Calculated properties

Crystal; Symmetry; Functional; Remark; Result
Al2 Ga3 In1 N6; P3m1, no. 156; rSCAN; doubtful: it includes the strain energy of another functional's geometry; formation energy from the elements -0.81 eV atom⁻¹
Pd4 Si4 Sr1 Zr1; P4mm, no. 99; r²SCAN+rVV10; -; average DOS within approximately ±0.2 eV of the Fermi level 0.502 states/eV per atom